First-principles data

In3Ga5Se6S2 (P3m1), point defect Li_i[0], 48-atom host supercell, chemical potentials taken from the elemental phases by HSE06+D3(BJ) (remark: doubtful: it includes the strain energy of another functional's geometry) -> formation energy -0.41 eV
TlNiGaF6 (P312), point defect Li_i[0], 27-atom host supercell, chemical potentials taken from the elemental phases by r2SCAN+rVV10 -> formation energy -0.93 eV
MgHg3Se2Te2 (Cmm2), point defect Hg_Mg[0], 32-atom host supercell, chemical potentials taken from the elemental phases by r2SCAN -> formation energy 2.02 eV
CoAl2F9 (P-3m1), neutral F vacancy (next to 1 Al and 1 Co), 36-atom cell, from the pure elements by PBEsol -> formation energy 2.41 eV
Ti3Cu2Al (P4/mmm), point defect H_i[0], 24-atom host supercell, chemical potentials taken from the elemental phases by AM05 (remark: doubtful: it includes the strain energy of another functional's geometry) -> formation energy -0.37 eV
Au2In2SnBi (R3m), neutral Bi-on-In antisite (4-fold site), 24-atom cell, from the pure elements by r2SCAN -> formation energy 0.85 eV
CaAu2GaAl (P4/nmm), point defect V_Al[0], 30-atom host supercell, chemical potentials taken from the elemental phases by r2SCAN -> formation energy 1.76 eV
ZrTiSnS6, point defect V_Sn[0] in a sheet, 36-atom host supercell, chemical potentials taken from the elemental phases by HSE06 (remark: doubtful: it includes the strain energy of another functional's geometry) -> formation energy 2.77 eV
CsVSe3 (C2221), neutral vanadium self-interstitial, 40-atom host supercell, chemical potentials taken from the elemental phases by r2SCAN -> formation energy -1.46 eV
Sn2Se3 (Cc), neutral H interstitial, 30-atom cell, Se-rich by SCAN+rVV10 (remark: doubtful: it includes the strain energy of another functional's geometry) -> formation energy 0.79 eV
CdZn2O3 (Pm), neutral O vacancy (site 1 of 6), 24-atom cell, from the pure elements by BLYP+D3(BJ) (remark: doubtful: it includes the strain energy of another functional's geometry) -> formation energy 2.89 eV
Ca2LaCu4Si4 (Immm), neutral Cu vacancy (4-fold site), 33-atom cell, from the pure elements by OFR2 (remark: doubtful: it includes the strain energy of another functional's geometry) -> formation energy 1.18 eV
HfZrRuRh (F-43m), neutral Hf vacancy, 32-atom cell, from the pure elements by PBEsol -> formation energy 2.53 eV
Mg14NbBi (P-6m2), point defect V_Mg[0] (next to 1 Bi, 10 Mg and 1 Nb), 48-atom host supercell, chemical potentials taken from the elemental phases by OFR2 (remark: doubtful: it includes the strain energy of another functional's geometry) -> formation energy 0.95 eV
MoWO6 (P4mm), point defect F_i[0], 32-atom host supercell, chemical potentials taken from the elemental phases by PBEsol -> formation energy 0.74 eV
Pt3SeTe5 (P31m), point defect V_Te[0] (site 2 of 2), 27-atom host supercell, chemical potentials taken from the elemental phases by HSE06 (remark: doubtful: it includes the strain energy of another functional's geometry) -> formation energy 1.65 eV